LaYCo2Sn2C in Cm | DFT (r2SCAN) | L* value: 73 | colour parameter a*: 1 | b* coordinate in CIELAB colour space: 2 | colour coordinate C* (CIELAB): 2
Sr<sub>2</sub>Cu<sub>2</sub>Al<sub>3</sub> in No. 12 | DFT (r2SCAN) | L* value: 78 | colour parameter a*: 2 | b* coordinate in CIELAB colour space: 1 | colour coordinate C* (CIELAB): 2
Sc4PI5 in C2/m | r²SCAN+rVV10 | L* value: 56 | colour parameter a*: 7 | b* coordinate in CIELAB colour space: 23 | colour coordinate C* (CIELAB): 24
YCu<sub>6</sub>In<sub>6</sub> in No. 71 | DFT (r2SCAN) | L* value: 83 | colour parameter a*: -1 | b* coordinate in CIELAB colour space: -2 | colour coordinate C* (CIELAB): 2
Ba3Pd2In3 in Cmcm | DFT (r2SCAN) | L* value: 75 | colour parameter a*: 0.00 | b* coordinate in CIELAB colour space: 2 | colour coordinate C* (CIELAB): 2
Ca<sub>2</sub>Pt<sub>4</sub>Al<sub>3</sub>Ge in No. 115 | DFT (r2SCAN) | L* value: 83 | colour parameter a*: -5 | b* coordinate in CIELAB colour space: 5 | colour coordinate C* (CIELAB): 7
Nb<sub>8</sub>Pt in No. 139 | DFT (r2SCAN) | L* value: 84 | colour parameter a*: 1 | b* coordinate in CIELAB colour space: 6 | colour coordinate C* (CIELAB): 6
Sc<sub>3</sub>Pt<sub>5</sub> in No. 65 | DFT (r2SCAN) | L* value: 76 | colour parameter a*: 3 | b* coordinate in CIELAB colour space: 1 | colour coordinate C* (CIELAB): 3
Hf3B2Bi in P63/mmc | DFT (r2SCAN) | L* value: 78 | colour parameter a*: 1 | b* coordinate in CIELAB colour space: 8 | colour coordinate C* (CIELAB): 8
SrAuZn11 in C2/m | DFT (r2SCAN) | L* value: 88 | colour parameter a*: 0.00 | b* coordinate in CIELAB colour space: 0.00 | colour coordinate C* (CIELAB): 1
MnIr2Ga4 in R-3m | DFT (r2SCAN) | L* value: 76 | colour parameter a*: 5 | b* coordinate in CIELAB colour space: 10 | colour coordinate C* (CIELAB): 11
VRh<sub>3</sub>Zn<sub>2</sub> in No. 123 | DFT (r2SCAN) | L* value: 81 | colour parameter a*: -3 | b* coordinate in CIELAB colour space: 1 | colour coordinate C* (CIELAB): 3
ZrGa<sub>3</sub>Al<sub>2</sub> in No. 65 | DFT (r2SCAN) | L* value: 82 | colour parameter a*: 1 | b* coordinate in CIELAB colour space: -4 | colour coordinate C* (CIELAB): 4
AgInGaSn in Pmm2 | DFT (r2SCAN) | L* value: 93 | colour parameter a*: 1 | b* coordinate in CIELAB colour space: -1 | colour coordinate C* (CIELAB): 2
HoMn<sub>12</sub> in No. 119 | DFT (r2SCAN) | L* value: 74 | colour parameter a*: 2 | b* coordinate in CIELAB colour space: 0.00 | colour coordinate C* (CIELAB): 2
Ca2Ni3AlAs4 in P-4m2 | DFT (r2SCAN) | L* value: 68 | colour parameter a*: -3 | b* coordinate in CIELAB colour space: -4 | colour coordinate C* (CIELAB): 5